compound & system & theory & remark & log10 of the net rate per site in s⁻¹, ignoring competing reactions (150 °C) & log10 of the net rate per site in s⁻¹, ignoring competing reactions (250 °C) & log10 of the net rate per site in s⁻¹, ignoring competing reactions (350 °C) \\
\hline
amorphous Al2O3 with 7.2 OH/nm² & reaction O-H* + Mo(MeCp)(CO)2(NO) → O-Mo(CO)2(NO)* + MeCpH (Mo(MeCp)(CO)2(NO) = dicarbonyl(methylcyclopentadienyl)(nitrosyl)molybdenum) at a full inhibitor layer of acetic acid (bound by AcOH + OH* → C2H3O2* + H2O; 5.4 per nm²), 1.11 nm² cell, gas at 10 Pa & transition-state theory on HSE06-D3(BJ)//r2SCAN+rVV10 & not checked against measurements; one patch of a glass that a learned potential made; the reference layer relaxed to a lower form; the slab has a lower form; with estimated vibrations & -33.3 & -27.4 & -23.3 \\
amorphous SiO2 with 4.1 OH/nm² & reaction [C4H9O3P]H* + Mo(NtBu)2(NMe2)2 → [C4H9O3P]Mo(NtBu)2(NMe2)* + HNMe2 (Mo(NtBu)2(NMe2)2 = bis(tert-butylimido)bis(dimethylamido)molybdenum) at a full inhibitor layer of butylphosphonic acid (bound by BuPO3H2 + OH* → PC4H10O3* + H2O; 3.4 per nm²), 1.45 nm² cell, gas at 10 Pa & transition-state theory on HSE06-D3(BJ)//r2SCAN+rVV10 & not checked against measurements; from a constrained structure, not a true saddle; one patch of a glass that a learned potential made; the slab has a lower form; with estimated vibrations & 0.4 & -1.2 & -2.2 \\
bare Mo(110) & reaction Mo(CO)6 → Mo(CO)5* + CO* at a full inhibitor layer of C6H6 (bound by C6H6 → C6H5* + ½ H2; 2.6 per nm²), 1.54 nm² cell, gas at 10 Pa & transition-state theory on rev-vdW-DF2//r2SCAN+rVV10 & not checked against measurements; from a constrained structure, not a true saddle; the inhibitors move aside, over an unknown barrier; the rate leaves out the wait in a deeper state, so may be far too fast; the top may be a constrained point on the way into the layer; with estimated vibrations & -6.7 & -5.8 & -5.1 \\
amorphous Si3N4 with surface densities of 4.3 NH2 and 4.3 NH per nm² & reaction Ru(tmm)(CO)3 → Ru(tmm)(CO)2* + CO (Ru(tmm)(CO)3 = tricarbonyl(trimethylenemethane)ruthenium) at a full inhibitor layer of butanal (bound by butanal → C4H8O*; 0.9 per nm²), 1.16 nm² cell, gas at 10 Pa & transition-state theory on ωB97M-V//r2SCAN+rVV10 & not checked against measurements; an unconfirmed saddle; its edge-sharing tetrahedra may be unusually reactive; one patch of a glass that a learned potential made; the slab has a lower form; with estimated vibrations & -10.9 & -8.9 & -7.5 \\